First-principles data

r2SCAN+SOC run on PtV7 [I4/mmm] finished: density of states within about 0.2 eV of the Fermi level = 0.704 states/eV per atom
DFT (PBEsol) run on CaTiO3 [Imma], neutral O vacancy (3-fold site), 40-atom cell (remark: doubtful: the moment doesn't fit the electron count, so bands are partly filled on this k-mesh) finished: net spin moment of the cell = 1.508 μB, largest spin moment on one atom = 0.105 μB
PET-OMAD-S (machine-learned potential) run on Ta2AgNaN4 [I-4] finished: bulk modulus = 98 GPa
rMS-RPBEl run on AlLa6Sb2 [P-62m] (remark: doubtful: it includes the strain energy of another functional's geometry) finished: energy of formation = -0.69 eV/atom
DFT-LDA run on UCaBa2O6 (0 1 0) [P21/c], 9.1 Å slab finished: electron affinity = 3.59 eV
DFT (r2SCAN) run on Zn2AgSc (1 1 0) [Fm-3m], 9.0 Å slab finished: mean distance to the nearest neighbour = 2.714 Å, distance between the film's outermost nuclei = 7.122 Å, shortest distance between two atoms = 2.686 Å
PBEsol+DMFT run on MnHgF6 [R-3] finished: largest lasting moment of a d shell in the paramagnet = 2.961 μB, largest instantaneous moment of a d shell = 3.109 μB
DFT (r2SCAN) run on FeOsBaO6 [P312] finished: density of states within about 0.2 eV of the Fermi level = 0.335 states/eV per atom, spin polarisation near the Fermi level = -99.30 %
DFT (r2SCAN) run on AgAuCa2 [Fm-3m], Pb-for-Au substitution (Pb_{Au}), 1-in-8 replacement finished: density of states within about 0.4 eV of the Fermi level = 0.553 states/eV per atom
DFT (r2SCAN) run on wolframite-type InVO4 [P2/c], Li substituting for V, 1 in 4 (remark: doubtful) finished: net spin moment of the cell = 4 μB
DFT (PBEsol) run on ZnPd4Ti2Mg [R-3m], neutral Pd vacancy (V_{Pd}) (14-fold site), 32-atom supercell finished: density of states within about 0.4 eV of the Fermi level = 0.823 states/eV per atom
GW (G₀W₀@HSE06) run on Al3GaIn2Sb6 [P1], neutral Ga antisite on the In site (Ga_{In}) (site 2 of 2), 36-atom supercell finished: theoretical widest gap near the Fermi level = 1.295 eV, theoretical gap between filled and empty levels = 1.295 eV
MACE-MPA-0 (machine-learned potential) run on K6O2Se (11-20) [P-31m], 10.3 Å slab finished: surface energy = 0.23 J/m2
r2SCAN+SOC run on Ag2AsSe3 [Imm2], (010) surface, 12.0 Å film (remark: doubtful: it includes the strain energy of another functional's geometry) finished: surface energy = 0.23 J/m2
PET-OMat-S (machine-learned potential) run on RuRhNiAl3 [P4mm] finished: shear modulus (Hill average) = 101.8 GPa, Young's modulus (Hill average) = 256.8 GPa, elastic constant C11 = 292.0 GPa, elastic constant C12 = 126.1 GPa, elastic constant C13 = 114.5 GPa, elastic constant C33 = 317.9 GPa
DFT (PBEsol) run on CuRhIrSi [F-43m], Pd-for-Cu substitution (Pd_{Cu}), 1-in-8 replacement finished: substitution energy = 1.10 eV
MS2 run on NaKRbSb (1 1 0) [F-43m], 8.6 Å slab finished: electron affinity = 1.75 eV
DFT (PBEsol) run on TlCoF6 [R-3] finished: density of states within about 0.4 eV of the Fermi level = 0.487 states/eV per atom, spin polarisation near the Fermi level = -90.98 %, largest spin moment on one atom = 3.053 μB
DFT (PBEsol) run on CrV3 [C2/m] finished: lattice constant a = 5.051 Å, lattice constant b = 8.276 Å, lattice constant c = 2.909 Å, density = 6.841 g/cm³, mean distance to the nearest neighbour = 2.483 Å, mean distance from V to its 14 nearest neighbours = 2.697 Å
hybrid DFT (HSE06) run on HfB2 [P-3m1], Al-for-B substitution (Al_{B}), 1-in-36 replacement finished: density of states within about 0.4 eV of the Fermi level = 0.081 states/eV per atom
DFT (r2SCAN) run on ZnAu2Pt [I-4m2], neutral Pt antisite on the Au site (Pt_{Au}) (site 2 of 2), 32-atom supercell finished: density of states within about 0.4 eV of the Fermi level = 0.267 states/eV per atom
DFT (r2SCAN) run on GaCuSiO4 [I212121] finished: lattice constant a = 6.724 Å, lattice constant b = 6.768 Å, lattice constant c = 6.917 Å
hybrid DFT (HSE06) run on Al7Zn2 [P-31m], Ni-for-Zn substitution (Ni_{Zn}), 1-in-6 replacement (remark: doubtful) finished: density of states within about 0.4 eV of the Fermi level = 0.296 states/eV per atom
hybrid DFT (HSE06) run on Ba3Se2Po (10-10) [P-3m1], 12.3 Å slab finished: mean distance to the nearest neighbour = 3.151 Å, distance between the film's outermost nuclei = 10.55 Å, shortest distance between two atoms = 3.032 Å